When CaMgAg5 in I-4m2 is calculated with DFT (r2SCAN), the average DOS within approximately ±0.4 eV of the Fermi level is 0.352 states/eV per atom.
When a Ni4GeSi(100) slab in Pmn2_1 (5.6 Å thick film) is calculated with DFT (LDA), the average DOS within approximately ±0.2 eV of the Fermi level is 0.667 states/eV per atom.
When Pb at the Ga position (Pb_{Ga}) (site 3 of 3) in Ba2MgGa4Al3 intermetallic in C222 (1 in every 12 substituted) is calculated with r²SCAN+rVV10+SOC (remark: doubtful: it includes the strain energy of another functional's geometry), the ΔE_sub is 0.06 eV.
When InCu3O2 (indium copper oxide) in Pccm is calculated with DFT (r2SCAN), the average DOS within approximately ±0.4 eV of the Fermi level is 0.137 states/eV per atom.
We ran GAM on Sc6TaO12 (scandium tantalum oxide) in R-3 and found that its theoretical energy band gap is 0.00 eV.
When Ga substituting for Al in Mn3Co4Al in I4/mmm (1 in 4) is calculated with DFT (r2SCAN), the average DOS within approximately ±0.4 eV of the Fermi level is 0.716 states/eV per atom, the spin polarization P close to the Fermi level is 50.07 %, the total spin magnetic moment of the cell is 48.19 μB and the largest local magnetic moment (spin contribution) is 3.114 μB.
We ran DFT (r2SCAN) on the neutral B interstitial (B_{i}) in MgPd2Cu intermetallic in P4/mmm (32-site supercell, all Δμ = 0 relative to the elemental phases) and found that its ΔE_f is 0.13 eV.
When the (110) face of RuNi2Cu intermetallic in P4/mmm (3.6 Å thick film) is calculated with DFT-PBEsol, the γ_surf is 2.58 J/m^2.
When Zr8ZnCd3O2 (zirconium zinc cadmium oxide) in P1 is calculated with hybrid DFT (HSE06), the mean atomic volume is 19.0 Å³ per atom.
When Na2Pb2S3 (sodium lead sulfide) in C2/m is calculated with hybrid DFT (HSE06), the mean atomic volume is 28.9 Å³ per atom.
We ran DFT-PBEsol on Y5CuTe4 (yttrium copper telluride) in I4/m and found that its formation energy per atom is -1.15 eV atom⁻¹.
We ran HSE12 on a (100) surface slab of CaRuP (calcium ruthenium phosphide) (thickness t ≈ 12 Å (ordered-cell indices), Mg substitution at the outermost Ca sites) and found that its average DOS within approximately ±0.2 eV of the Fermi level is 0.421 states/eV per atom.
When a TlNO2(10-10) slab in P3_121 (15.9 Å thick film) is calculated with HSE12s (remark: doubtful: it includes the strain energy of another functional's geometry), the γ_surf is 0.05 J/m^2.
When a U2N2Te(101) slab in I4/mmm (3.7 Å thick film) is calculated with PBEsol+SOC, the net magnetic moment μ is 0.64 μB/atom.
When a neutral Pd antisite on the Se site (Pd_{Se}) (site 1 of 3) in PdNb2Se6 (palladium niobium selenide) in C2/m (45-site supercell, all Δμ = 0 relative to the elemental phases) is calculated with TM (remark: doubtful: it includes the strain energy of another functional's geometry), the ΔE_f is 2.31 eV.
We ran hybrid DFT (HSE06) on Mn5Fe2 intermetallic in C2/c and found that its theoretical energy band gap is 0.00 eV.
When Pd7Au2 intermetallic in C2/m is calculated with DFT-PBEsol, the mean atomic volume is 15.1 Å³ per atom.
We ran r²SCAN+rVV10 on the (010) surface of Y3GaSe2 in Immm (14.4 Å film) (remark: doubtful: it includes the strain energy of another functional's geometry) and found that its γ_surf is 0.88 J/m^2.
When the (101) face of V5Se4 (vanadium selenide) in I4/m (6.2 Å thick film) is calculated with DFT-PBEsol, the γ_surf is 1.46 J/m^2.
We ran DFT (LDA) on Pb at the Al position (Pb_{Al}) in TiAuAl intermetallic in F-43m (1 in every 8 substituted) (remark: doubtful: it includes the strain energy of another functional's geometry) and found that its ΔE_sub is 1.45 eV.
When Sb substituting for Ti in Ti2GeO6 in P42/mnm (1 in 8) is calculated with PET-OMat-S (machine-learned potential), the ΔE_sub is 4.98 eV.
We ran r²SCAN+rVV10 on a neutral Pd interstitial (Pd_{i}) in PdNb2S6 (palladium niobium sulfide) in C2/m (27 atoms per supercell) and found that its maximum change in position of a host atom is 0.068 angstrom.
When Fe6PtPdNi4 intermetallic in P4mm is calculated with PBEsol+DMFT, the largest paramagnetic-state d-shell local moment at long times is 2.458 μB and the maximum instantaneous local moment of a d shell is 2.717 μB.
When Mg at the Sc position (Mg_{Sc}) in BaSc2Pt2 intermetallic in I4/mmm (1 in every 10 substituted) is calculated with PET-OMAD-S (machine-learned potential), the ΔE_sub is 0.23 eV.